compound & space group & system & method & remark & magnetization M [Bohr magnetons per atom] \\
\hline
cubic Mn3Ga & Fm-3m & (110) surface, 4.0 Å film & DFT-LDA & not the ground state; doubtful & 0.55 \\